Crystal	Case	Theory	Remark	Gibbs free energy barrier at 25 °C (largest rise from the reactants or any preceding minimum) [kJ mol⁻¹]
wet chemical oxidation of the Si-Si bond in silicon (cluster model Si(OH)<sub>3</sub>-SiH<sub>2</sub>OH) by aqueous HO<sub>2</sub>⁻	3 additional explicit water molecules, 1 M etchant, stepwise oxidation, alternative to the lowest pathway found	ωB97M-V/C-PCM//B3LYP-D4	this method missed its lab check	28.1